compound; symmetry; system; functional; remark; surface energy [J/m²]
Ir8Pt2Be3Ga7 (113); P4mm; -; DFT (r2SCAN); -; 1.72
V7Te10 (100); C2/m; -; r2SCAN+rVV10; -; 0.68
CrSeS (101); Imma; -; DFT (r2SCAN); -; 0.38
InAlSbAs; R3m; (01-15) surface; r2SCAN+rVV10; may be polar; 0.89
BaThS2 (0001); R-3m; -; DFT (r2SCAN); -; 0.84
Re3CO (0001); P-3m1; -; DFT (r2SCAN); -; 0.04
Al13AsP10Se3 (41-50); P3; -; r2SCAN+rVV10; may be polar; 1.04
Pd2AlSi (021); P2_1; -; DFT (r2SCAN); -; 1.17
Cs2SrCaBr6 (110); P2_1/c; -; DFT (r2SCAN); -; 0.21
Hf7OsO16 (111); P1; -; DFT (r2SCAN); -; 1.43
VO2F; P21/c; (110) surface; r2SCAN+rVV10; -; 0.27
Ni2Ga2Ge (11-22); P6_3/mmc; spin-unpolarized; DFT (r2SCAN); -; 1.07
Sr11CaGdBi11Cu12S36; Pm; (11-1) surface; DFT (r2SCAN); -; 0.53
Co3Ga2Sb (001); P4/nmm; -; DFT (r2SCAN); -; 0.16
Mg2Cu3Be (0001); P6_3/mmc; -; DFT (PBEsol); -; 1.58
Ta2Co2GeSi; I-42d; (102) surface, no spin; DFT (r2SCAN); -; 2.93